DFT results

harmonic transition-state theory on r2SCAN+rVV10//rev-vdW-DF2 predicts that the reaction Si2H6* → 2 SiH3* on Si-terminated C54-TiSi2(111) precovered with 4.4 CH3CH(CH3)O per nm² (1.36 nm² cell) (remark: the same calculation in rev-vdW-DF2 missed its lab check on clean surfaces' barriers; the surface itself rearranges; an adsorbed state may be short-lived; the layer has a lower arrangement that the search missed; counts from the reactant's rearranged layer; the top may be too high, as its layer is in a higher form than the reactant's; the search may have missed a lower arrangement of the layer; only an estimate, as no saddle converged) has a log10 of the reverse reaction rate per site in s⁻¹ at unit coverages and 300 °C of 8.7.

harmonic transition-state theory on r2SCAN+rVV10//rev-vdW-DF2 gives the dissociation of adsorbed CHC into adsorbed C2 and H on O-precovered Mo(110) (14.3 O atoms per nm²) (1.12 nm² cell) (remark: the same calculation in rev-vdW-DF2 missed its lab check on clean surfaces' barriers; the surface itself rearranges; the layer rearranges into a higher form than its reference, and a lower one may exist; an adsorbed atom has sunk below the surface; the search may have missed a lower arrangement of the layer; no saddle, and the path may rise further) a log10 of the reverse reaction rate per site in s⁻¹ at unit coverages and 300 °C of -1.9.

harmonic transition-state theory on optB88-vdW//rev-vdW-DF2 predicts that bond cleavage in Mo(NH)F* yielding Mo(NH)* and F* on the Mo/N-terminated (001) facet of β-phase Mo2N (remark: the same calculation in rev-vdW-DF2 missed its lab check on barriers; the program warned about an electronic state) has a log10 of the reverse reaction rate per site in s⁻¹ at unit coverages and 300 °C of 10.7.

harmonic transition-state theory on r2SCAN+rVV10//rev-vdW-DF2 predicts that *ZnCl2 → *ZnCl + *Cl over W(110) (remark: the same calculation in rev-vdW-DF2 missed its lab check on barriers; no saddle was found on the path; a reactant or product has no intact minimum) has a log10 of the reverse reaction rate per site in s⁻¹ at unit coverages and 300 °C of 6.1.

harmonic transition-state theory on RPBE//rev-vdW-DF2 gives the elementary step CO2* → CO* + O* on O-covered Ir(111) with 9.7 preadsorbed O atoms per nm² (1.03 nm² cell) (remark: the layer rearranges into a higher form than its reference, and a lower one may exist; the search may have missed a lower arrangement of the layer) a log10 of the reverse reaction rate per site in s⁻¹ at unit coverages and 300 °C of 6.0 and a log₁₀ of the reaction probability per gas-surface collision at 300 °C, without blocking by the layer of -25.7.

harmonic transition-state theory on r2SCAN+rVV10//rev-vdW-DF2 gives SiHCH3(ads) → SiCH3(ads) + H(ads) on Si-terminated TaSi2(10-12) (remark: the same calculation in rev-vdW-DF2 missed its lab check on barriers) a log10 of the reverse reaction rate per site in s⁻¹ at unit coverages and 300 °C of 10.4.

harmonic transition-state theory on optB88-vdW//rev-vdW-DF2 predicts that the reaction Si2H6* + I* → SiH3SiH2* + HI* on Si-terminated ZrSi2(021) (axes c < a < b) (remark: the same calculation in rev-vdW-DF2 missed its lab check on barriers; the path may rise further; only an estimate, as no saddle converged) has a log10 of the reverse reaction rate per site in s⁻¹ at unit coverages and 300 °C of 9.9.

harmonic transition-state theory on rev-vdW-DF2 predicts that the reaction Al(CH3)2ClF* → Al(CH3)2Cl* + F* on Al-terminated Al3Ti(110) (remark: this method missed its lab check on barriers; an adsorbate has partly split) has a log10 of the reverse reaction rate per site in s⁻¹ at unit coverages and 300 °C of 8.9.

harmonic transition-state theory on rev-vdW-DF2 predicts that *AlH2F → *AlHF + *H on the Al/Rh-terminated RhAl(110) facet (remark: this method missed its lab check on barriers; a bond is so stretched that an adsorbate may be little more than its pieces) has a log10 of the reverse reaction rate per site in s⁻¹ at unit coverages and 300 °C of 11.7.

harmonic transition-state theory on RPBE//rev-vdW-DF2 predicts that the cleavage of the N,N'-dimethylacetamidinate ligand from adsorbed AlH(Me-amd) on Al/Ir-terminated IrAl(110) (both fragments remaining adsorbed) (Me-amd: N,N'-dimethylacetamidinate) has a log10 of the reverse reaction rate per site in s⁻¹ at unit coverages and 300 °C of 9.2.

harmonic transition-state theory on optB88-vdW//rev-vdW-DF2 gives the reaction NH3* + O* → NH2* + OH* on Cu(111) (remark: the same calculation in rev-vdW-DF2 missed its lab check on barriers) a log10 of the reverse reaction rate per site in s⁻¹ at unit coverages and 300 °C of 9.6.

harmonic transition-state theory on r2SCAN+rVV10//rev-vdW-DF2 gives the reaction NH3* + I* → NH2* + HI* on Al-terminated θ-CuAl2(001) (remark: the same calculation in rev-vdW-DF2 missed its lab check on barriers; the barrier may be too low, as DFT didn't follow the whole path) a log10 of the reverse reaction rate per site in s⁻¹ at unit coverages and 300 °C of 5.9.

harmonic transition-state theory on rev-vdW-DF2 predicts that the reaction O2* → 2 O* on Si-terminated hexagonal MoSi2(10-11) (remark: this method missed its lab check on barriers; a lower minimum than the products' lies just after the saddle; it probably has a faster way to split) has a log10 of the reverse reaction rate per site in s⁻¹ at unit coverages and 300 °C of -21.5.

harmonic transition-state theory on rev-vdW-DF2 gives Zn(C2H5)Cl* → ZnCl* + C2H5* on Ru(0001) (remark: this method missed its lab check on barriers; only an estimate, as no saddle converged; a reactant or product has no intact minimum) a log10 of the reverse reaction rate per site in s⁻¹ at unit coverages and 300 °C of -4.6.

harmonic transition-state theory on optB88-vdW//rev-vdW-DF2 gives the reaction CH2NH* → CH2* + NH* on Si-terminated PtSi(011) (axes b < a < c) (remark: the same calculation in rev-vdW-DF2 missed its lab check on barriers; the surface itself rearranges) a log10 of the reverse reaction rate per site in s⁻¹ at unit coverages and 300 °C of 6.1.

harmonic transition-state theory on rev-vdW-DF2 predicts that *CoH(PF3) → *Co(PF3) + *H on the Al/Co-terminated CoAl(110) facet (remark: this method missed its lab check on barriers; the program warned about an electronic state) has a log10 of the reverse reaction rate per site in s⁻¹ at unit coverages and 300 °C of 10.7.